Calculated properties

Crystal; Symmetry; System; Functional; Remark; Result; expt.
In2GaN2As; P3m1, no. 156; -; TM; -; mean density of states in a window of roughly ±0.2 eV centred on EF 0.194 states/eV per atom; -
YCu2Ga2; I4/mmm, no. 139; -; N12; -; mean density of states in a window of roughly ±0.2 eV centred on EF 0.459 states/eV per atom; -
LaYAuZn; P4mm, no. 99; -; HSE06; -; "mean density of states in a window of roughly ±0.2 eV centred on EF 0.664 states/eV per atom; ⟨vF⟩ 3.918 10⁵ m/s; isotropic shear modulus μ (Hill approximation) 28.49 GPa; Hill Young's modulus EH 74.31 GPa; elastic constant C11 96.34 GPa; elastic constant C12 48.22 GPa"; -
YNi4Ge; Cmmm, no. 65; -; MS1; -; mean density of states in a window of roughly ±0.2 eV centred on EF 0.632 states/eV per atom; -
MnCo2Sn; Fm-3m; +3.38% shear strain between [110] and [001]; LDA; -; "mean density of states in a window of roughly ±0.2 eV centred on EF 0.348 states/eV per atom; ⟨vF⟩ 4.969 10⁵ m/s; near-EF spin polarization 65.76 %; highest spin moment of any atom 2.991 Bohr magnetons; ΔE vs. the undeformed cell 5.395 meV/atom; shear stress σs 4.115 GPa"; unstrained MnCo2Sn (L2_1, Fm-3m): ordered moment 4 μB (for Mn)
RuRhInSn; F-43m, no. 216; -; rev-vdW-DF2; -; "mean density of states in a window of roughly ±0.2 eV centred on EF 0.564 states/eV per atom; ⟨vF⟩ 3.472 10⁵ m/s; isotropic shear modulus μ (Hill approximation) 50.84 GPa; Hill Young's modulus EH 138.7 GPa; elastic constant C11 220.7 GPa; elastic constant C12 144.3 GPa"; -
MgPrZn; P-62m, no. 189; -; GGA-PBEsol; -; "mean density of states in a window of roughly ±0.2 eV centred on EF 3.203 states/eV per atom; near-EF spin polarization 69.62 %; highest spin moment of any atom 2.184 Bohr magnetons"; -
NbRu3Si4; R3, no. 146; -; TM; -; mean density of states in a window of roughly ±0.2 eV centred on EF 0.537 states/eV per atom; -
YScIn; P4/nmm, no. 129; -; GGA-PBEsol; -; "mean density of states in a window of roughly ±0.2 eV centred on EF 1.494 states/eV per atom; isotropic shear modulus μ (Hill approximation) 23.46 GPa; Hill Young's modulus EH 62.47 GPa; elastic constant C11 74.82 GPa; elastic constant C12 64.39 GPa; elastic constant C13 40.02 GPa"; -
Y2La2ON3; Pm; -; BEEF-vdW; -; mean density of states in a window of roughly ±0.2 eV centred on EF 0.203 states/eV per atom; -
ZrReSi; P-62m, no. 189; -; OFR2; -; mean density of states in a window of roughly ±0.2 eV centred on EF 0.282 states/eV per atom; -
MgFePt2; P4/mmm, no. 123; biaxially strained by -0.5% in the (001) plane; r2SCAN+SOC; -; "mean density of states in a window of roughly ±0.2 eV centred on EF 0.482 states/eV per atom; highest spin moment of any atom 3.328 Bohr magnetons; maximum absolute local orbital moment 0.061 Bohr magnetons"; -
AuCd5; P-62m; -; r2SCAN+SOC; -; mean density of states in a window of roughly ±0.2 eV centred on EF 0.195 states/eV per atom; -
In2GaTe2Se; P-3m1, no. 164; biaxially strained by -1.5% in the (11-20) plane; optPBE-vdW; doubtful; mean density of states in a window of roughly ±0.2 eV centred on EF 0.451 states/eV per atom; -
V5Ge; Cmmm; -; r²SCAN; -; "mean density of states in a window of roughly ±0.2 eV centred on EF 0.817 states/eV per atom; Drude plasma energy ħω_p averaged over directions 3.162 eV; bulk resistivity × MFP, directional mean 14.96 10⁻¹⁶ Ω m²"; -
delta-WN; P-6m2; -; rMS-RPBEl; -; "mean density of states in a window of roughly ±0.2 eV centred on EF 0.498 states/eV per atom; ⟨vF⟩ 7.345 10⁵ m/s"; -